Computed values

At the r2SCAN+rVV10 level, initially bare CoSi2(111), ending in a Si-Co-Si trilayer, after adsorbing 12.8 H per nm² (lateral cell area of 1.10 nm²) (remark: from a provisional projection) shows an initial-state average ICOHP of the back bonds to Co left unbroken, for surface Si that gains 1 added H neighbors of -2.43 eV and a ⟨ICOHP⟩ of intact Si–Co backbonds, after modification, surface Si with 1 added H of -2.09 eV.